Calculations on tetragonal Au6 Hf3 Pd2 Sc1 in I4mm, #107 with vdW-DF-cx (remark: doubtful: it includes the strain energy of another functional's geometry) yield an energy of mixing ΔE_mix (reference states: Sc2PdAu3 and Hf2PdAu3, both in space group P4mm) of -0.324 meV per atom.